First-principles data

At the PBE level, a neutral Se-on-S antisite in MoTaS2Se2 in P-6m2 (24-atom cell) (remark: doubtful) shows a mean density of states in a window of roughly ±0.4 eV centred on EF of 0.374 states/eV per atom.
According to HSE06@PBE, a sheet of InGaSSe in P3m1 (1 layer) has a theoretical smallest direct gap of 2.189 eV.
According to GFN1-xTB (tight binding), 4H-niobium(IV) selenide in P-6m2 has a mean density of states in a window of roughly ±0.4 eV centred on EF of 1.053 states/eV per atom.
At the PBE0@PBE level, an ultrathin sheet of W2MoS3Se3 in Cm (2-layer slab) shows a theoretical smallest direct gap of 2.635 eV.